Relaxed structures from a DFT study of gaseous MgCp(SiMe3); name: (cyclopentadienyl)(trimethylsilyl)magnesium

They can include metastable forms and fragments. An ion may have rearranged or come apart. Learned potentials proposed many of the starting structures.

The neutral form of MgCp(SiMe3) (8 C, 14 H, 1 Mg and 1 Si atoms, singlet), relaxed in ωB97X-D3(BJ):
24
pbc="F F F"
Mg -0.506 0.5 -0.658
C -1.66 0.521 -2.68
C -0.612 1.477 -2.769
C -0.862 2.494 -1.806
C -2.065 2.166 -1.123
C -2.558 0.946 -1.663
H -1.77 -0.37 -3.301
H 0.224 1.45 -3.47
H -0.252 3.383 -1.64
H -2.54 2.759 -0.34
H -3.478 0.44 -1.367
C -0.274 -1.881 2.18
Si 0.832 -0.814 1.076
C 2.085 -1.988 0.281
C 1.816 0.313 2.234
H 0.335 -2.435 2.916
H -0.842 -2.62 1.592
H -1.001 -1.269 2.739
H 2.818 -1.442 -0.335
H 1.591 -2.73 -0.367
H 2.644 -2.539 1.057
H 2.38 -0.286 2.969
H 1.155 0.995 2.794
H 2.539 0.932 1.679

The cation of MgCp(SiMe3) (8 C, 14 H, 1 Mg and 1 Si atoms, charge +1, doublet), relaxed in ωB97X-D3(BJ):
24
pbc="F F F"
Mg -0.484 0.482 -0.646
C -1.567 0.464 -2.618
C -0.533 1.447 -2.677
C -0.817 2.444 -1.697
C -2.024 2.077 -1.03
C -2.488 0.853 -1.6
H -1.667 -0.401 -3.276
H 0.295 1.463 -3.388
H -0.244 3.357 -1.528
H -2.534 2.659 -0.262
H -3.415 0.338 -1.344
C -0.38 -1.838 2.158
Si 0.97 -0.949 1.252
C 2.061 -2.001 0.186
C 1.815 0.411 2.186
H 0.096 -2.446 2.95
H -0.941 -2.527 1.509
H -1.083 -1.149 2.651
H 2.742 -1.404 -0.439
H 1.489 -2.689 -0.454
H 2.686 -2.619 0.858
H 2.424 -0.06 2.98
H 1.103 1.09 2.678
H 2.498 0.997 1.552

The anion of MgCp(SiMe3) (8 C, 14 H, 1 Mg and 1 Si atoms, charge -1, doublet), relaxed in ωB97X-D3(BJ):
24
pbc="F F F"
Mg -1.615 0.236 0.519
C -2.357 2.221 -0.713
C -1.007 2.039 -1.121
C -0.929 0.828 -1.847
C -2.223 0.249 -1.882
C -3.111 1.119 -1.193
H -2.747 3.06 -0.135
H -0.171 2.704 -0.892
H -0.019 0.388 -2.262
H -2.494 -0.693 -2.365
H -4.177 0.953 -1.032
C 1.273 -1.333 2.665
Si 0.798 -0.709 0.925
C 2.175 0.555 0.513
C 1.221 -2.192 -0.209
H 2.311 -1.711 2.693
H 1.18 -0.526 3.411
H 0.602 -2.149 2.985
H 3.182 0.112 0.632
H 2.081 0.915 -0.525
H 2.112 1.437 1.174
H 2.267 -2.524 -0.069
H 1.088 -1.928 -1.272
H 0.561 -3.051 0.002

The neutral form of Mg(SiMe3) (3 C, 9 H, 1 Mg and 1 Si atoms, doublet), relaxed in ωB97X-D3(BJ):
14
pbc="F F F"
Mg -2.72 -0.809 1.301
C -0.257 1.746 0.095
Si -0.439 -0.131 0.21
C 1.027 -0.778 1.21
C -0.276 -0.821 -1.541
H 0.709 2.014 -0.367
H -0.295 2.218 1.09
H -1.057 2.193 -0.518
H 1.015 -1.878 1.281
H 1.025 -0.377 2.237
H 1.98 -0.483 0.736
H -0.325 -1.922 -1.548
H 0.69 -0.526 -1.985
H -1.076 -0.447 -2.2

The cation of Mg(SiMe3) (3 C, 9 H, 1 Mg and 1 Si atoms, charge +1, singlet), relaxed in ωB97X-D3(BJ):
14
pbc="F F F"
Mg -2.532 -0.754 1.226
C -0.28 1.782 0.108
Si -0.249 -0.074 0.121
C 1.039 -0.803 1.242
C -0.309 -0.845 -1.568
H 0.663 2.132 -0.35
H -0.334 2.207 1.121
H -1.109 2.183 -0.494
H 0.974 -1.9 1.297
H 0.991 -0.389 2.26
H 2.031 -0.549 0.826
H -0.38 -1.942 -1.525
H 0.633 -0.592 -2.087
H -1.138 -0.456 -2.176

The anion of Mg(SiMe3) (3 C, 9 H, 1 Mg and 1 Si atoms, charge -1, singlet), relaxed in ωB97X-D3(BJ):
14
pbc="F F F"
Mg -2.958 -0.887 1.43
C -0.232 1.718 0.086
Si -0.556 -0.166 0.27
C 1.033 -0.758 1.172
C -0.259 -0.798 -1.519
H 0.747 1.921 -0.388
H -0.242 2.221 1.069
H -1.012 2.197 -0.532
H 1.06 -1.859 1.246
H 1.076 -0.361 2.201
H 1.949 -0.431 0.644
H -0.288 -1.901 -1.56
H 0.722 -0.47 -1.912
H -1.04 -0.427 -2.206
